methylated amorphous SiO2 (a model of SiOCH), with 2.8 Si-CH3 and 1.4 OH per nm², tricarbonyl(trimethylenemethane)ruthenium adsorbed on a full inhibitor layer of butyl(dimethylamino)dimethylsilane (bound by SiMe2(nBu)(NMe2) + H* → SiC6H15* + C2H7N; 0.7 per nm²), 1.45 nm² cell by transition-state theory on HSE06-D3(BJ)//r2SCAN+rVV10 (remark: not checked against measurements; one patch of a glass that a learned potential made; the slab may have a lower form; with estimated vibrations) => activation energy of non-dissociative desorption at 250 °C (Arrhenius) 0.56 eV, log10 of the first-order rate constant for molecular desorption in s⁻¹ at 150 °C 10.9, log10 of the first-order rate constant for molecular desorption in s⁻¹ at 250 °C 12.2, log10 of the first-order rate constant for molecular desorption in s⁻¹ at 350 °C 13.0
hydroxylated monoclinic ZrO2(-111) with 4.5 bridging OH nm⁻², ethanol adsorbed, slab cell with a surface area of 1.33 nm² by transition-state theory on ωB97M-V//r2SCAN+rVV10 (remark: not checked against measurements; includes a rearrangement of the surface) => activation energy of non-dissociative desorption at 250 °C (Arrhenius) 1.28 eV, log10 of the first-order rate constant for molecular desorption in s⁻¹ at 150 °C 1.9, log10 of the first-order rate constant for molecular desorption in s⁻¹ at 250 °C 4.8, log10 of the first-order rate constant for molecular desorption in s⁻¹ at 350 °C 6.8, log10 of the first-order rate constant for molecular desorption in s⁻¹ at 450 °C 8.2
clean W(110), butyltrihydroxysilane adsorbed, slab cell with a surface area of 1.13 nm² by transition-state theory on rev-vdW-DF2//r2SCAN+rVV10 (remark: this method missed its lab check on desorption; the adsorbed molecule has a nearly broken bond) => activation energy of non-dissociative desorption at 250 °C (Arrhenius) 1.79 eV, log10 of the first-order rate constant for molecular desorption in s⁻¹ at 150 °C -0.6, log10 of the first-order rate constant for molecular desorption in s⁻¹ at 250 °C 3.6, log10 of the first-order rate constant for molecular desorption in s⁻¹ at 350 °C 6.3, log10 of the first-order rate constant for molecular desorption in s⁻¹ at 450 °C 8.3
a-HfO2 with an OH site density of 6.7 sites/nm², methoxo(methyl)bis(methylcyclopentadienyl)hafnium adsorbed on a full inhibitor layer of (dimethylamino)trimethylsilane (bound by SiMe3(NMe2) + H* → SiC3H9* + C2H7N; 2.5 per nm²), slab cell with a surface area of 1.19 nm² by transition-state theory on optB88-vdW//r2SCAN+rVV10 (remark: not checked against measurements; one patch of a glass that a learned potential made; with estimated vibrations) => activation energy of non-dissociative desorption at 250 °C (Arrhenius) 0.97 eV, log10 of the first-order rate constant for molecular desorption in s⁻¹ at 150 °C 7.1, log10 of the first-order rate constant for molecular desorption in s⁻¹ at 250 °C 9.4, log10 of the first-order rate constant for molecular desorption in s⁻¹ at 350 °C 10.9
a-Ta2O5 with an OH site density of 4.7 sites/nm², tricarbonyl(trimethylenemethane)ruthenium adsorbed on a full inhibitor layer of acetylacetone (enol) (bound by Hacac + OH* → C5H7O2* + H2O; 3.1 per nm²), less one molecule per cell,, slab cell with a surface area of 1.27 nm² by transition-state theory on ωB97M-V//r2SCAN+rVV10 (remark: not checked against measurements; one patch of a glass that a learned potential made; the slab has a lower form; with estimated vibrations) => activation energy of non-dissociative desorption at 250 °C (Arrhenius) 0.77 eV, log10 of the first-order rate constant for molecular desorption in s⁻¹ at 150 °C 8.4, log10 of the first-order rate constant for molecular desorption in s⁻¹ at 250 °C 10.2, log10 of the first-order rate constant for molecular desorption in s⁻¹ at 350 °C 11.3
amorphous Si3N4 with 4.3 NH2 and 4.3 NH per nm², tricarbonyl(trimethylenemethane)ruthenium adsorbed on a full inhibitor layer of dichlorodimethylsilane (bound by SiMe2Cl2 + H* → SiC2H6Cl* + HCl; 2.6 per nm²), less one molecule per cell,, 1.16 nm² cell by transition-state theory on HSE06-D3(BJ)//r2SCAN+rVV10 (remark: not checked against measurements; one patch of a glass that a learned potential made; the slab has a lower form; with estimated vibrations) => activation energy of non-dissociative desorption at 250 °C (Arrhenius) 0.51 eV, log10 of the first-order rate constant for molecular desorption in s⁻¹ at 150 °C 11.5, log10 of the first-order rate constant for molecular desorption in s⁻¹ at 250 °C 12.7
amorphous MoO3 with 4.1 OH per nm² (a model of molybdenum's native oxide), (dimethylamino)trimethylsilane adsorbed, 1.46 nm² cell by transition-state theory on optB88-vdW//r2SCAN+rVV10 (remark: not checked against measurements; a lower, reacted state exists; an electron probably moves on adsorption; one patch of a glass that a learned potential made; the adsorbed molecule is an ion) => activation energy of non-dissociative desorption at 250 °C (Arrhenius) 0.98 eV, log10 of the first-order rate constant for molecular desorption in s⁻¹ at 150 °C 5.9, log10 of the first-order rate constant for molecular desorption in s⁻¹ at 250 °C 8.2, log10 of the first-order rate constant for molecular desorption in s⁻¹ at 350 °C 9.7, log10 of the first-order rate constant for molecular desorption in s⁻¹ at 450 °C 10.7
clean Ru(0001), bis(ethylcyclopentadienyl)ruthenium adsorbed on a full inhibitor layer of pentanenitrile (bound by BuCN → C5H8N* + ½ H2; 2.5 per nm²), slab cell with a surface area of 1.57 nm² by transition-state theory on optB88-vdW//r2SCAN+rVV10 (remark: not checked against measurements; with estimated vibrations) => activation energy of non-dissociative desorption at 250 °C (Arrhenius) 0.95 eV, log10 of the first-order rate constant for molecular desorption in s⁻¹ at 150 °C 6.9, log10 of the first-order rate constant for molecular desorption in s⁻¹ at 250 °C 9.1, log10 of the first-order rate constant for molecular desorption in s⁻¹ at 350 °C 10.5
clean (001) surface of C54-type TiSi2, tricarbonyl(trimethylenemethane)ruthenium adsorbed on a full inhibitor layer of pyridine (bound by pyridine → C5H4N* + H*; 3.8 per nm²), slab cell with a surface area of 1.57 nm² by transition-state theory on r2SCAN+rVV10 (remark: not checked against measurements; the slab has a lower form; with estimated vibrations) => activation energy of non-dissociative desorption at 250 °C (Arrhenius) 0.58 eV, log10 of the attempt frequency for molecular desorption in s⁻¹ at 250 °C 17.6, log10 of the first-order rate constant for molecular desorption in s⁻¹ at 150 °C 10.7, log10 of the first-order rate constant for molecular desorption in s⁻¹ at 250 °C 12.0, log10 of the first-order rate constant for molecular desorption in s⁻¹ at 350 °C 12.9
a-TiO2 with an OH site density of 4.1 sites/nm², (cyclopentadienyl)trimethoxohafnium adsorbed, slab cell with a surface area of 1.46 nm² by transition-state theory on ωB97M-V//r2SCAN+rVV10 (remark: not checked against measurements; one patch of a glass that a learned potential made) => activation energy of non-dissociative desorption at 250 °C (Arrhenius) 2.26 eV, log10 of the first-order rate constant for molecular desorption in s⁻¹ at 150 °C -3.1, log10 of the first-order rate constant for molecular desorption in s⁻¹ at 250 °C 2.1, log10 of the first-order rate constant for molecular desorption in s⁻¹ at 350 °C 5.6, log10 of the first-order rate constant for molecular desorption in s⁻¹ at 450 °C 8.1
clean Mo(110), bis(ethylbenzene)molybdenum adsorbed on a full inhibitor layer of acetylacetone (enol) (bound by Hacac → C5H7O2* + ½ H2; 3.3 per nm²), less one molecule per cell,, slab cell with a surface area of 1.54 nm² by transition-state theory on rev-vdW-DF2//r2SCAN+rVV10 (remark: not checked against measurements; with estimated vibrations) => activation energy of non-dissociative desorption at 250 °C (Arrhenius) 0.68 eV, log10 of the first-order rate constant for molecular desorption in s⁻¹ at 150 °C 10.3, log10 of the first-order rate constant for molecular desorption in s⁻¹ at 250 °C 11.9, log10 of the first-order rate constant for molecular desorption in s⁻¹ at 350 °C 12.9
pristine (100) surface of TiN, WCl5 adsorbed, slab cell with a surface area of 1.16 nm² by transition-state theory on rev-vdW-DF2//r2SCAN+rVV10 (remark: not checked against measurements) => activation energy of non-dissociative desorption at 250 °C (Arrhenius) 5.06 eV, log10 of the first-order rate constant for molecular desorption in s⁻¹ at 150 °C -40.9, log10 of the first-order rate constant for molecular desorption in s⁻¹ at 250 °C -29.3, log10 of the first-order rate constant for molecular desorption in s⁻¹ at 350 °C -21.5, log10 of the first-order rate constant for molecular desorption in s⁻¹ at 450 °C -15.9